DFT results

* cubic AgNaVF6 (space group F-43m): r2SCAN E_form -2.6 eV per atom
* Ge2SeTe (space group Pmn21): SCAN (remark: doubtful: it includes the strain energy of another functional's geometry) E_form -0.1 eV per atom